Experiment gives CaSn(BO3)2 (R-3) a refractive index of 1.66 (nordenskiöldine, at 589 nm, along c) and a size of the birefringence of 0.118 (nordenskioldine).
Q: What does r2SCAN, of the electrons alone, at long wavelengths give for CaSn(BO3)2 in R-3?
A: The index of refraction is 1.758 and the Δn is 0.121.

Task: estimate the r2SCAN+rVV10 result for the silver niobium chloride AgNbCl$_6$ in C2.
Answer: formation energy per atom -1.32 eV atom⁻¹

Task: estimate the a sum over the Fermi surface (r2SCAN on LDA's structure, without spin-orbit coupling) result for Br1 Ca1 Te2 in Cmcm.
Answer: direction-averaged plasma frequency 6.71 eV, minimum directional plasma frequency 0.13 eV, largest principal plasma frequency 8.23 eV, v$_F$ (rms) 17.45 10⁵ m/s, product of bulk resistivity and electron mean free path 19.1 10⁻¹⁶ Ω m² and best-axis ρλ product 12.7 10⁻¹⁶ Ω m²

Q: What does optB86b-vdW give for B1 Se2 Ta2 in P$\bar{3}$m1?
A: The formation energy per atom is -0.82 eV atom⁻¹.